DFT results

Fe3Te [P4/nmm] by DFT (r2SCAN) -> theoretical density 6.34 g/cm³, decomposition energy (negative if stable) 75 meV/atom, cohesive energy 4.06 eV/atom, N(EF) 0.42 per eV per atom
Ti6O9(BO3)N [P-6] by DFT (r2SCAN) -> electronic contribution to the dielectric constant from r2SCAN 5.97
In2AsP [P3m1] by r2SCAN+rVV10 -> theoretical density 5.21 g/cm³, decomposition energy (negative if stable) 12 meV/atom, cohesive energy 3.32 eV/atom
La4Ni2O9 [P2/c] by r2SCAN+U (remark: the magnetic order is undecided) -> total magnetic moment per atom 0.13 Bohr magnetons per atom
CrMoSe4 (010) [Pm] by r2SCAN+rVV10 -> surface formation energy 1.13 J m⁻²
4H-ZnS by HSE06 with independent particles, at long wavelengths -> HSE06 independent-particle birefringence in the long-wavelength limit 0.008, n(0) (HSE06, IPA) 2.22; vs measured: ZnS (wurtzite, P63mc): size of the birefringence = 0.004 (single crystal, at 1400 nm); ZnS (zincblende, F-43m): refractive index = 2.37 (average index)
AgScSe2 (10-17) [R-3m] by DFT (r2SCAN) -> surface formation energy 0.39 J m⁻²
LiCo4GaO8 [F-43m] by r2SCAN+U -> bulk modulus 205 GPa
ScO [Fm-3m] by DFT (PBEsol) -> ρph(300 K) along the most conductive axis 23.27 μΩ-cm, maximum-to-minimum directional resistivity ratio 1.00, electron-phonon resistivity at 77 K in the Ziman approximation 2.76 μΩ-cm, relative temperature coefficient of the electron-phonon resistivity, d(ln ρ)/dT, at 300 K 0.391 % per K, electron mean free time in the Drude model at 300 K 3.4 fs, unscreened plasma energy ħω_p calculated with the PBEsol functional 7.86 eV
Ti2NbN4 [Cmmm], (010) surface by DFT (PBEsol) -> vacuum work function 4.25 eV
LiInGaAsTe2 [Imm2] by DFT (r2SCAN) -> electronic contribution to the dielectric constant from r2SCAN 8.12
Ag2BeSnS4 [I-42m] by DFT (r2SCAN) -> EPC constant λ at a p-type doping level of 0.1 holes/atom (r2SCAN) 0.34, Allen–Dynes log-average phonon frequency (0.1 holes/atom, r2SCAN) 12.4 meV, Tc (anisotropic, r2SCAN, 0.1 holes/atom) 0.2 K, superconducting Tc at 0.1 holes/atom (r2SCAN) 0.1 K
CaV2O5 [Pmmn], temperature: 300 by Boltzmann equation in PET-OMat, on a structure that the potential relaxed and DFT didn't -> orientationally averaged κph at T = 300 K from the BTE with MLIP force constants 3.89 W/mK, highest principal lattice thermal conductivity at 300 K from the Peierls–Boltzmann equation with a machine-learned force field 4.99 W/mK, Boltzmann-transport lattice thermal conductivity κl along the poorest-conducting direction at 300 K from a machine-learned force field 2.64 W/mK, anisotropy factor κ_lat(max)/κ_lat(min) at T = 300 K from the BTE with MLIP force constants 1.89, orientation-averaged phonon thermal conductivity at 300 K excluding phonon-isotope scattering (BTE with MLIP force constants) 3.91 W/mK, average phonon broadening relative to mode frequency at 300 K from the BTE with a machine-learning force field 2.42 %
OsPt7BeSi3 [R3m], (01-11) surface by DFT (r2SCAN) -> surface formation energy 1.97 J m⁻²
Ti6Sn7O26 [C2/c] by r2SCAN, on the structure from r2SCAN -> high-frequency dielectric constant calculated with r2SCAN 4.99
Li3Mg4Ti2Nb3Ag6Sn2 [P4/mmm] by DFT (r2SCAN) -> total magnetic moment per atom 0.00 Bohr magnetons per atom
orthorhombic LaYO3 [Pnma] by r2SCAN, of the electrons alone, at long wavelengths -> birefringence δ 0.062, refractive index 2.061
Li3Ti3Ta2Co5Ge5 [C2] by r2SCAN+rVV10 -> shear elastic modulus 106 GPa, Young's modulus 265 GPa
Zn11SiSb10 [P1] by hybrid DFT (HSE06) -> calculated energy gap 0.56 eV
Li2Zn3Ge3O4N4 [P-4] by hybrid DFT (HSE06) -> cell volume per atom 11.1 Å3/atom
Sc2MgB6 [Cmmm] by DFT (r2SCAN) -> formation energy from the elements -0.67 eV/atom
Ta2GeSi3 [P4mm] by DFT (r2SCAN) -> cell volume per atom 14.9 Å3/atom
Ba4SrO5 [I4/m] by hybrid DFT (HSE06) -> calculated energy gap 3.49 eV
SrNi7Al6O18 [P-1] by r2SCAN+U (remark: the magnetic order is undecided) -> largest atom-resolved magnetic moment 1.72 μ_B, magnetization 0.08 T, E(lowest non-FM order) − E(FM) -25 meV per magnetic atom